DFT results

| formula | space group | method | mean electron effective mass [m_e] |
|---|---|---|---|
| C5H4Br2OS2 | C2/c, No. 15 | GLLB-SC | 2.45 |